Simulation summary

| Formula | Symmetry | Functional | Result |
|---|---|---|---|
| monoclinic K₃PaV₂O₈ | C2/m | r²SCAN | formation energy from the elements -2.75 eV per atom |
| HoGa6 | P4/nbm | r²SCAN | bare plasma frequency ωpl 4.62 eV; r.m.s. Fermi speed 10.3 ×10⁵ m/s; resistivity–mean free path product (ρλ) 25.7 ×10⁻¹⁶ Ω m²; min. plasma freq. 3.23 eV; maximum plasma frequency 5.18 eV; figure of merit ρλ along the optimal transport axis 21.3 ×10⁻¹⁶ Ω m² |
| VNi2Ru | I-4m2 | r²SCAN | average Bader volume of V 9.1 Å³; average Bader volume of Ni 11.4 Å³; average Bader volume of Ru 15.6 Å³ |
| Sc4Au5Al | P4/mmm | r²SCAN | nearest-neighbour bond length d(Au–Al) 2.82 Å; nearest-neighbour bond length d(Sc–Au) 2.90 Å |
| ψ-Au₃In₂ | - | r²SCAN | resistivity × MFP, worst axis 15.0 ×10⁻¹⁶ Ω m² |
| monoclinic KFe₂PdBr₈ | Cm | r²SCAN+U+rVV10 shifted to the HSE06 gap | n∞ 2.19; clamped-ion dielectric permittivity ε(∞) 4.81; real part of the complex refractive index at 589 nm 2.19; long-wavelength Δn 0.052; refractive-index anisotropy at 589 nm 0.222; direct absorption onset at α = 1 μm⁻¹ 1.45 eV |
| Ba8IrPtAu2 | P2/m | r²SCAN | number of electrons in occupied 5p states per Ba atom 6.0; centre of gravity of the occupied Ba 5p states with respect to the Fermi energy -14.28 eV; number of electrons in occupied 5d states per Ir atom 8.9; centre of gravity of the occupied Ir 5d states with respect to the Fermi energy -1.86 eV; number of electrons in occupied 5d states per Pt atom 9.5; centre of gravity of the occupied Pt 5d states with respect to the Fermi energy -2.95 eV |
| monoclinic Ba₂Ti₆O₁₃ | C2/m | r²SCAN+U | Ba-site Vzz 10.1 ×10²¹ V/m²; Ba-site field-gradient asymmetry parameter 0.59; Ba quadrupolar coupling magnitude 57.6 MHz; Ba NQR frequency ν_NQR (highest line) 30.4 MHz |
| trigonal Cs₃Ge₂Br₉ | P3m1 | r²SCAN+rVV10 | energy separation ΔE to the next valence band 0.91 eV |
| orthorhombic CaPdZn | Pnma | r²SCAN | Pd quadrupolar coupling magnitude 79.6 MHz; Pd NQR frequency ν_NQR (highest line) 22.3 MHz; Zn-site Vzz 2.66 ×10²¹ V/m²; Zn-site field-gradient asymmetry parameter 0.58; Zn quadrupolar coupling magnitude 7.84 MHz; Zn NQR frequency ν_NQR (highest line) 2.22 MHz |
| InTaO3 | C2/m | r²SCAN | number of electrons in occupied 5s states per In atom 1.6; band center ε_5s − E_VBM of occupied In states -2.44 eV; number of electrons in occupied 5p states per In atom 0.7; band center ε_5p − E_VBM of occupied In states -2.96 eV; number of electrons in occupied 5d states per Ta atom 2.3; band center ε_5d − E_VBM of occupied Ta states -5.18 eV |
| monoclinic SrFe₂O₄ | P2₁/c | HSE | calculated E_gap 4.51 eV |
| rhombohedral HgIn₄P₄S | R3m | r²SCAN+rVV10 | electron density-of-states effective mass 0.078 m₀; NC (300 K) 5.5e+17 cm^-3; splitting between the lowest and second-lowest conduction bands 0.91 eV; hole mass 0.54 m₀; hole DOS effective mass 1.1 m₀; effective DOS Nv (T = 300 K) 3.1e+19 cm^-3 |
| orthorhombic BaMg₁₀Al₂ | Fmmm | r²SCAN | real part of the dielectric function at 633 nm -24; imaginary permittivity ε″ at 633 nm 21 |
| orthorhombic InSn₂S₄ | Cmmm | r²SCAN | nearest-neighbour bond length d(In–S) 2.65 Å; nearest-neighbour bond length d(Sn–S) 2.74 Å |
| CsRbCu2Se2 | P21/m | r²SCAN+rVV10 | nearest-neighbour bond length d(Cu–Se) 2.27 Å; nearest-neighbour bond length d(Rb–Se) 3.44 Å; nearest-neighbour bond length d(Cs–Se) 3.57 Å |
| monoclinic Mg₂CrWO₆ | P2₁/c | r²SCAN+U | magnetic moment on the chromium atom 2.48 μ_B; magnetic moment on the tungsten atom 0.46 μ_B |
| tetragonal WNi₄Pd₃ | I4/mmm | r²SCAN | DOS at the Fermi level 0.67 per eV per atom |
| Sc3Zr2N4 | R-3m | r²SCAN | bandwidth of hyperbolic dispersion 0.26 eV; ⟨ε2^inter⟩ (800–2500 nm) 25 |
| monoclinic C₁₈H₆S₃ | P2₁ | r²SCAN+rVV10 shifted to the HSE06 gap | refractive index along the b axis at 589 nm 1.78; principal refractive index at 589 nm (axis inclined 11° to c) 2.58; real part of the refractive index at 589 nm with the electric field 18° off the a axis 2.60 |
| rhombohedral SrB₂S₄ | R3̄ | r²SCAN | electron density-of-states effective mass 5.1 m₀; NC (300 K) 2.9e+20 cm^-3; splitting between the lowest and second-lowest conduction bands 0.00 eV; hole mass 3.4 m₀; hole DOS effective mass 8.3 m₀; effective DOS Nv (T = 300 K) 6e+20 cm^-3 |
| rhombohedral Ca₃NbO₆ | R3̄ | r²SCAN | volume magnetization μ0M 0.081 T; spin polarization at the Fermi level -100 % |
| cubic Y₄PdAl₁₂ | Im3̄m | r²SCAN | bare plasma frequency ωpl 3.01 eV; r.m.s. Fermi speed 4.79 ×10⁵ m/s; resistivity–mean free path product (ρλ) 28.7 ×10⁻¹⁶ Ω m² |
| orthorhombic HoGa | Cmcm | r²SCAN | total moment (4f moments not included) 0.23 μB per formula unit; magnetisation excluding the 4f contribution 0.058 T; degree of spin polarisation at the Fermi energy in per cent (4f moments omitted) 37 |